Calculated properties

Q: What does rev-vdW-DF2 give for adsorbed SiH₃F on Mo(111) (remark: some starts fell apart, so it may be short-lived)?
A: The ΔE_ZPE,ads is -0.07 eV, the Bader net charge Q_ads is -0.73 e, the Δφ on adsorption at 1.2 nm² per adsorbate is 0.48 eV and the maximum harmonic vibrational wavenumber of the adsorbate is 1500 cm-1.

Task: estimate the DFT (PBEsol) result for the band of the symmetric C-H stretch of CH3 bonded to N (3 modes per cell) at the reacting site after the step O-H* + Hf(NEtMe)4 → O-Hf(NEtMe)3* + HNEtMe on (OH + H)/Si(100)-(2×1) with one pair on every dimer and all pairs oriented alike along the row (simulation cell of 1.2 nm²) (remark: not checked against measurements; the product may have lower forms).
Answer: infrared intensity I_⊥ (per cell, field perpendicular to the surface plane) 20 km/mol

Task: estimate the LAK on r2SCAN geometries result for an O atom (bonded to 1 Ga and 2 Zn at 1.86 to 1.94 Å) in In-Ga-Zn oxide (amorphous, 5:1:3 metal atomic ratio) (pristine structure from quench run 2) (remark: such values missed their lab check; a learned potential made the glass).
Answer: oxygen-17 quadrupolar coupling C_Q 4.78 MHz

Task: estimate the vdW-DF2 result for SiH₂ on an otherwise clean Ru(0001) surface (undissociated, 0.99 molecules/nm²) (remark: the same calculation in r2SCAN+rVV10 missed its lab check; partly dissociated, with a bond stretched by over 18%; at best metastable, as a reacted form is lower in r2SCAN+rVV10).
Answer: adsorption energy E_ads (negative = exothermic) -3.43 eV

Task: estimate the ωB97M-V without VV10//ωB97X-D3(BJ) result for gaseous Co(PF3)2 (name: bis(trifluorophosphine)cobalt) (remark: not checked against measurements).
Answer: mean electronic polarisability at zero frequency 13.1 Å3

Q: What does HISS give for a gallium–oxygen divacancy (V(Ga)–V(O)) in indium gallium zinc oxide (P2/m) (cation-ordered structure, O site coordinated by 2 Ga + 2 Zn, average distance 1.99 Å, total magnetic moment 1 μB for q = +2 and 2 μB for q = +1, metastable configuration for q = +2) (remark: may be a broken-symmetry spin state; one charge is never the lowest (negative U); such values missed their lab check)?
A: The vertical transition energy for radiative electron capture, initial charge state +2 is 1.84 eV and the vertical optical transition energy for hole ionization at q = +2 is 2.20 eV.

Task: estimate the RPBE//r2SCAN+rVV10 result for the removal of one surface atom as HfF4(g) on initially bare a-HfO₂ after replacement of 2.5 O/nm² with F (2 F per O replaced) (cell area 1.20 nm²) (remark: not checked against measurements; a rebuilt layer, which a real surface needn't reach; an upper bound; one patch of a glass that a learned potential made).
Answer: minimum removal energy over the sites sampled, any ligands coming from the surface 3.93 eV

Task: estimate the r2SCAN+rVV10 result for the reaction [C2H3O2]* + Ru(dmbd)(CO)3 → [C2H3O2]Ru(dmbd)(CO)2* + CO (Ru(dmbd)(CO)3 = tricarbonyl(2,3-dimethylbutadiene)ruthenium) at a full inhibitor layer of acetic acid (bound by AcOH + OH* → C2H3O2* + H2O; 3.4 per nm²) on a-SiO₂ (4.1 OH/nm²) (supercell area of 1.45 nm²) (remark: an unconfirmed saddle; one patch of a glass that a learned potential made; the slab has a lower form).
Answer: Ru–O distance between the reacting atoms in the transition state 2.67 Å and Ru–C distance between the reacting atoms in the transition state 2.57 Å

Q: What does PBE0-D3(BJ)//ωB97X-D3(BJ) give for gaseous SnCp(OH) (name: (cyclopentadienyl)(hydroxo)tin) (remark: not checked against measurements)?
A: The vertical ionization potential is 8.48 eV, the adiabatic ionization energy is 7.99 eV, the vertical electron affinity EA_v is 0.07 eV, the adiabatic electron affinity (rearranged anion) is 0.55 eV and the vertical photodetachment energy of the anion in its rearranged form is 1.25 eV.

Q: What does harmonic transition-state theory on RPBE//rev-vdW-DF2 give for the reaction CCHCHCHCCHCHC* → CCHCHCHC* + CHCHC* on Rh(111) precovered with 4.0 N per nm² (1.01 nm² cell) (remark: the layer rearranges into a higher form than its reference, and a lower one may exist)?
A: The log₁₀ of the forward rate constant k_f (s⁻¹) at 200 °C is 2.2, the log₁₀ of the forward rate constant k_f (s⁻¹) at 300 °C is 4.3, the log₁₀ of the forward rate constant k_f (s⁻¹) at 400 °C is 5.7 and the base-10 logarithm of the per-site reverse rate constant in s⁻¹ at 300 °C and unit coverages is 0.8.

Q: What does LDA on r2SCAN+rVV10 geometries give for substitutional In_Hf defect at the (010) 180° domain wall of Pca2_1 Hf₀.₅Zr₀.₅O₂ (Pbca-like DW, reversed tetragonal mode, in-register polar layers, c-layered cations, q = -1, defect at nonpolar parent position (0, 0, 0), A_DW = 53 Å² per defect) (remark: not checked against measurements; uncorrected for its images' field, which can attract the wall)?
A: The domain-wall binding energy of the defect (positive = bound) is 0.027 eV and the energy difference between the two domains (absolute value) is 0.001 eV.

Task: estimate the scalar-relativistic MP2 result for the Rh + W system (two neutral atoms in free space) (collision: head-on, energy: CM frame, electronic state: lowest found) (remark: not checked against measurements; less sure, as one determinant describes the pair poorly).
Answer: internuclear separation at closest approach for E = 300 eV 0.944 Å

Task: estimate the r2SCAN-D4//ωB97X-D3(BJ) result for the EI fragmentation Cu(NH₂)₂ + e⁻ → [NH₂]⁺ + Cu(NH₂) + 2e⁻ (gas phase) (remark: not checked against measurements; the double hybrid and the other functionals disagree).
Answer: thermochemical onset at 0 K 14.20 eV

Task: estimate the r2SCAN meta-GGA result for W migration by the vacancy mechanism in RuTi (Pm-3m) (on Ru's site, paired with a vacancy of Ru).
Answer: tungsten Bader net charge in the minimum-energy state -1.09 e, magnetic moment of W in the lowest-energy state 0.0 μB, relaxation volume Ω_rel of the lowest-energy state -1.0 Å3, d_min(W-Ti) in the lowest-energy configuration 2.65 Å and d_min(W-Ru) in the lowest-energy configuration 3.09 Å

Q: What does harmonic transition-state theory on rev-vdW-DF2 give for the decomposition of CH₂CHCHCCH₂* into CH₂CCHCCH₂* and H* over Ni/Si-terminated NiSi(010) (lattice constants ordered b < a < c) (remark: this method missed its lab check on barriers; only an estimate, as no saddle converged)?
A: The log₁₀ of the forward rate constant k_f (s⁻¹) at 200 °C is 3.7, the log₁₀ of the forward rate constant k_f (s⁻¹) at 300 °C is 5.4, the log₁₀ of the forward rate constant k_f (s⁻¹) at 400 °C is 6.5, the base-10 logarithm of the per-site reverse rate constant in s⁻¹ at 300 °C and unit coverages is 4.8 and the log10 of the reaction probability per gas-surface collision at 300 °C is 0.0.

Task: estimate the HSE06 (partly with r2SCAN force constants) + T-matrix and Boltzmann transport result for the H interstitial (Hᵢ) in 4H-carborundum (4H, q = +1, without phonon-carrier scattering, n_def = 1×10²⁰ cm⁻³) (remark: the same calculation in r2SCAN missed its lab check on dopants that give free carriers; the defect's scattering is probably a little low; rough, as an atom is too loosely held to be harmonic).
Answer: mode-averaged phonon-defect scattering rate at 2 THz with only the interatomic force constants (IFCs) perturbed 0.30 ns⁻¹, mode-averaged phonon-defect scattering rate at 3 THz with only the interatomic force constants (IFCs) perturbed 2.7 ns⁻¹, mode-averaged phonon-defect scattering rate at 4 THz with only the interatomic force constants (IFCs) perturbed 28 ns⁻¹, mode-averaged phonon-defect scattering rate at 6 THz with only the interatomic force constants (IFCs) perturbed 100 ns⁻¹, mode-averaged phonon-defect scattering rate at 8 THz with only the interatomic force constants (IFCs) perturbed 34 ns⁻¹ and mode-averaged phonon-defect scattering rate at 12 THz with only the interatomic force constants (IFCs) perturbed 60 ns⁻¹

Q: What does DFT (PBEsol) give for Co on Cu's site next to a vacancy of Cu in Cu (Fm-3m) (in the lowest form on its migration path)?
A: The local magnetic moment on the solute atom is 1.0 μB and the ΔM_tot (defective minus pristine cell) is 1.0 μB.

Q: What does transition-state theory on HSE06-D3(BJ)//r2SCAN+rVV10 give for the reaction N-H* + Si3H8 → N-SiH(SiH3)2* + H2 on amorphous Si2N2O with 1.7 NH2, 3.4 OH and 3.4 NH per nm² (1.18 nm² cell, gas at 10 Pa) (remark: r2SCAN+rVV10 missed its lab check on sticking probabilities; its edge-sharing tetrahedra may be unusually reactive; one patch of a glass that a learned potential made; the slab has a lower form; with estimated vibrations)?
A: The log10 of the forward rate constant from the adsorbed state (s⁻¹) at 250 °C is -3.8.

Task: estimate the r2SCAN meta-GGA result for a Zn atom (bonded to 3 O; 2.95 Å from the defect) at interstitial H (charge +1; as a hydroxyl; nearest metals Zn at 2.4 Å, Zn at 2.6 Å, Zn at 2.9 Å, In at 2.9 Å and In at 3.4 Å) in amorphous In-Ga-Zn oxide (In:Ga:Zn = 1:1:2) (remark: not checked against measurements; a learned potential made the glass; without the cell's charged background, about 0.2 eV higher per unit of positive charge; with the core hole its sign may differ).
Answer: ΔE_B(Zn 1s, initial state) with respect to the pristine-film Zn average 1.18 eV and ΔE_B(Zn 1s, initial state) with respect to the same site in the defect-free cell 0.32 eV

Q: What does r2SCAN meta-GGA give for interstitial H in a non-crystalline In-Ga-Zn mixed oxide (In:Ga:Zn = 3:1:1 by moles of metal) (structure 2, 168 atoms per cell, E_F = E_C, μ = ½E(H₂)) (remark: a learned potential made the glass; not checked against measurements)?
A: The formation energy E^f[X^q] of the lowest-energy site, q = +1 is -1.49 eV and the most-stable-site formation energy (charge -1, only hydridic H counted at -1) is 1.11 eV.

Q: What does HSE06 on r2SCAN geometries give for an O atom (neighbours Zn at 1.93 Å (which has 4 O), In at 2.06 Å (3 O), In at 2.17 Å (5 O); 3.54 Å from the defect) at an O vacancy (charge +1; the missing O was bonded to 3 In; nearest metals In at 1.9 Å, In at 2.1 Å, In at 2.7 Å, Zn at 3.0 Å and Zn at 3.3 Å) in amorphous In-Zn-O with In:Zn = 1:1 (remark: a learned potential made the glass; this form is never the stable one in HSE06)?
A: The atomic s spin population ρ_s in the PAW sphere is 0.003 electrons and the l = 1 projected spin population in the atom's PAW augmentation sphere is 0.071 electrons.

Task: estimate the r2SCAN with HSE06 band edges result for substitutional Bi on the Zr site (Bi(Zr)) in ordered Hf₀.₅Zr₀.₅O₂ (Cmmm) (under the most favourable growth conditions for the dopant, Δμ_Bi = -1.56 eV and Δμ_Zr = -9.04 eV relative to the elemental phases) (remark: the host itself is unstable; the chemical potentials are unsure; not checked against measurements).
Answer: defect formation energy of the +1 charge state for E_F at the valence band edge -0.77 eV, defect formation energy of the 0 charge state for E_F at the valence band edge 1.30 eV, defect formation energy of the -1 charge state for E_F at the valence band edge 3.11 eV and defect formation enthalpy with the Fermi energy at midgap 0.46 eV

Q: What does scalar-relativistic MP2 give for the Ag + Cd system (two neutral atoms in free space) (collision: head-on, energy: CM frame, electronic state: lowest found) (remark: not checked against measurements; less sure, as one determinant describes the pair poorly)?
A: The internuclear separation at closest approach for E = 100 eV is 1.225 Å.

Task: estimate the HSE06-D3(BJ)//r2SCAN+rVV10 result for the reaction [C6H6N]* + HfCl4 → Cl* + [C6H6N]HfCl3 at a full inhibitor layer of aniline (bound by aniline + OH* → C6H6N* + H2O; 2.7 per nm²), less one molecule per cell, on Mo native oxide, modeled as a-MoO₃ with 4.1 OH/nm² (supercell area of 1.46 nm²) (remark: not checked against measurements; a structure isn't fully relaxed; one patch of a glass that a learned potential made).
Answer: reaction energy from the separated reactants to the separated products 1.12 eV